Simulation summary

Q: What does r²SCAN give for a silicon–zinc defect pair (Si_Ga–Zn_Ga) in indium gallium zinc oxide (space group P2/m, monoclinic) (Ga and Zn arranged in rows, defect of C1 symmetry in the 0 charge state)?
A: The mean separation of the defect's silicon atom from 4 neighbouring oxygen atoms is 1.656 Å and the net integrated spin magnetization is 0 Bohr magnetons.